Computed values

bixbyite In2O3 (Ia-3), Co on In's site, charge +1, spin 1/2, on the In site with 6 O at a mean 2.18 Å, about S6 symmetry, nucleus: In with 6 O at 2.12 to 2.27 Å, 3.3 Å from the atom with the most spin, mean of 6 alike
functional: HSE06
remark: the isotropic part lacks core polarization
¹¹⁵In isotropic hyperfine constant: 26.5 MHz
b(¹¹⁵In) (A∥ = a + 2b): 1.50 MHz